First-principles data

Co2GaTa in Fm-3m, cubic; r²SCAN; largest local moment 1.16 Bohr magnetons; magnetization 0.45 T; spin polarization ratio at the Fermi energy (absolute value) 100 %; energy gain of the FM state over the most stable alternative spin configuration 131 meV per magnetic atom
Ba16LaSc7Mo8O48 in I4/mmm; r2SCAN+U (remark: the magnetic order is undecided); largest local moment 0.53 Bohr magnetons; magnetization 0.04 T; energy gain of the FM state over the most stable alternative spin configuration -12 meV per magnetic atom
YVW2O8 in P2/c; r2SCAN+U; largest local moment 1.61 Bohr magnetons; magnetization 0.33 T; energy gain of the FM state over the most stable alternative spin configuration 6 meV per magnetic atom
LiNb8O14 in Pmc2_1, orthorhombic; r²SCAN (remark: the magnetic order is undecided); largest local moment 0.07 Bohr magnetons; magnetization 0.04 T; spin polarization ratio at the Fermi energy (absolute value) 79 %
CY3 in P-3m1, trigonal; r2SCAN+D4; largest local moment 0.17 Bohr magnetons; magnetization 0.00 T; spin polarization ratio at the Fermi energy (absolute value) 0.00 %; energy gain of the FM state over the most stable alternative spin configuration -8 meV per magnetic atom
Mg3MnTe4 in P-4m2; r²SCAN; largest local moment 4.39 Bohr magnetons; magnetization 0.00 T; energy gain of the FM state over the most stable alternative spin configuration -49 meV per magnetic atom
Ca24O36Ru5W in P-1, triclinic; r²SCAN (remark: the magnetic order is undecided); largest local moment 1.09 Bohr magnetons; magnetization 0.11 T; energy gain of the FM state over the most stable alternative spin configuration 1 meV per magnetic atom
EuGd2BeO5 in Pnma; r²SCAN (remark: the magnetic order is undecided); largest local moment 6.83 Bohr magnetons; magnetization 0.76 T; energy gain of the FM state over the most stable alternative spin configuration -17 meV per magnetic atom
MoO28Ti4V7 in P1, triclinic; HSEsol; largest local moment 0.63 Bohr magnetons; magnetization 0.02 T
CeIn6Ni3 in Pmmn, orthorhombic; r²SCAN (remark: the magnetic order is undecided); largest local moment 1.04 Bohr magnetons; magnetization 0.00 T; spin polarization ratio at the Fermi energy (absolute value) 0.00 %; energy gain of the FM state over the most stable alternative spin configuration -1 meV per magnetic atom
PtSc7Mo12O48 in P1; r²SCAN (remark: the magnetic order is undecided); largest local moment 0.49 Bohr magnetons; magnetization 0.01 T; energy gain of the FM state over the most stable alternative spin configuration 0.0 meV per magnetic atom
Fe3Ni3B2 in P21; r²SCAN; largest local moment 2.59 Bohr magnetons; magnetization 1.26 T; spin polarization ratio at the Fermi energy (absolute value) 38 %; energy gain of the FM state over the most stable alternative spin configuration 44 meV per magnetic atom